Computed values

rev-vdW-DF2 run on bare α-Al2O3(0001), band of the symmetric Si-C stretch of CH3 bonded to Si (mixed with the Al-O stretch of O bonded to three Al and Si; one mode per cell) at the reacting site after the step SiMe3Cl → SiMe3* + Cl*, 1.4 nm² cell (remark: such values missed their lab check in r2SCAN+rVV10; other bonds also changed, which the equation doesn't show; the product may have lower forms; less sure, as it couples to atoms that were held) finished: ω_harm = 622 1/cm
r2SCAN with HSE06 band edges run on cubic InAl3P4 in P-43m, Pd(In), an ordered alloy (remark: such peaks were too low in GaN) finished: peak photon energy emitted if electron capture by the 0 charge state is radiative = 1.00 eV
r2SCAN run on W_Zn-H complex near the a-Al2O3/a-InGaZn4O7 interface, 6.9 Å into the amorphous InGaZn4O7 from interface 1 (remark: one site in one model; not checked against measurements) finished: energy to release H to an interstitial site 6.9 Å into amorphous InGaZn4O7, Fermi level at the VBM of amorphous InGaZn4O7 = -1.01 eV, Eb (positive if bound) vs. interstitial H 6.9 Å into amorphous InGaZn4O7, EF at mid-gap of amorphous InGaZn4O7 = -1.01 eV, binding energy (positive if bound) relative to interstitial H 6.9 Å into the amorphous InGaZn4O7, Fermi level at the CBM of amorphous InGaZn4O7 = -1.01 eV
PBEsol run on hydroxylated m-HfO2(-111) surface (OH coverage: 2.3 nm⁻² terminal, 2.3 nm⁻² bridging), band of the O-H stretch of OH bonded to Hf (one mode per cell) at the reacting site before the step O-H* + O-Hf(OH)3* → (O)2Hf(OH)2* + H2O (earlier: HfCl4 binds at O-H and loses Cl as HCl, then H2O replaces the grafted group's Cl with OH, releasing HCl (three times)), 1.3 nm² cell finished: ⟨d⟩ of the stretching bonds = 0.963 Å
ωB97M-V//r2SCAN+rVV10 run on acetylacetone (enol) adsorbed on α-cristobalite SiO2(101) with 4.9 Si-H per nm², coverage 0.61 per nm², intact (remark: not checked against measurements; at best metastable, as a reacted form is lower in r2SCAN+rVV10) finished: electronic adsorption energy ΔE_ads, exothermic negative = -0.48 eV
optB86b-vdW run on heterostructure of monolayer ZrS2 on polar monolayer CuGaP2Se6, √3×√3 on 1×1 cells, rotated by 30°, the polar layer strained to fit, the polar layer's dipole towards ZrS2, which lies on its side with the Cu (remark: not checked against measurements) finished: electrostatic potential difference (top vacuum minus bottom vacuum) = 0.104 V
r2SCAN+rVV10 run on H-adsorbed Mo(100) (θ = 20.2 H/nm², initially adsorbate-free surface), removal of one surface atom as Mo(g), 0.79 nm² cell (remark: not checked against measurements; an upper bound; r2SCAN+rVV10's magnetism here may be an artefact) finished: E_removal (easiest site found, any ligands from the surface) = 6.85 eV
LAK on r2SCAN geometries run on amorphous InGaZnO_x (In/Ga/Zn molar ratio 4/1/1), Ga atom (with a share of the trapped electrons; neighbours O at 1.82, 1.84 and 1.95 Å; nearest metal In at 2.60 Å; 1.47 Å from the defect) at an O vacancy with one H 3.2 Å away (charge -1; as H on metal; the missing O was bonded to 2 In, 1 Ga and 1 Zn; the metals nearest to the vacant site are Ga at 1.5 Å, In at 1.9 Å, In at 2.1 Å, Ga at 3.7 Å and In at 3.8 Å) (remark: such values missed their lab check; a learned potential made the glass; it may ionize in a larger cell; metals trap two of the electrons, and in HSE06 such forms are almost never as stable as charge +1; includes a lasting rearrangement of the glass; the sign means little, as η is near 1) finished: nuclear quadrupole coupling constant C_Q of ⁷¹Ga = 20.5 MHz, quadrupole asymmetry parameter η = 0.88
LDA on PBEsol geometries run on W in Im-3m, randomly placed As atoms on W sites, 3.0 per 100 lattice sites finished: DOS at EF = 0.47 states/(eV atom)
PBEsol on rescaled r2SCAN geometries run on TaN in P-6m2, cleavage through a sheet of interstitial B in the (10-10) plane, WC-type structure, 2.95 B per nm² or 1 per 4 primitive cells of the plane, neutral cell, cut between atomic planes 1.70 Å apart, with N outermost on one side and Ta on the other (remark: not checked against measurements; may be of another magnetic state; the clean faces are a reconstruction, which may need heat to form) finished: change in relaxed cleavage energy per boron atom (energy of segregation from the crystal to the cleaved surface, negative means embrittlement) = -2.69 eV, relative change in relaxed work of separation with respect to the pure crystal = -30.5 %, relaxed work of separation W_sep (both surfaces combined) = 2.92 J/m²
binary-encounter-Bethe (BEB) theory on G0W0 levels//ωB97X-D3(BJ) run on gaseous SiCl2(NH2), name: amidodichlorosilicon (remark: this method missed its lab check) finished: maximum total electron-impact ionization cross section = 12.7 Å²
HSE06 (partly with r2SCAN force constants) + T-matrix run on 3C-SiC in F-43m, Bi on C's site, charge +1 (remark: not checked against measurements; the defect's scattering is probably a little low; a charged defect's resonance can depend on the cell's size) finished: f_res,min from the phonon scattering phase shifts, sharp or broad resonance = 3.1 THz